Simulation summary

At the PET-OMAD-S (machine-learned potential) level, trigonal GaAlIn4As4Sb2 [#156] (-2.4% uniaxial strain along [1-100], other dimensions held) shows an elastic strain energy of 4.874 meV/atom and a uniaxial stress σ (positive in tension) of -2.312 GPa. At the PET-OMAD-S (machine-learned potential) level, monoclinic Ti3HfSi3Ge [#6] (+1.2% biaxial strain in the (010) plane) shows an elastic strain energy of 3.258 meV/atom and an avg. in-plane stress (+ = tension) of 2.788 GPa.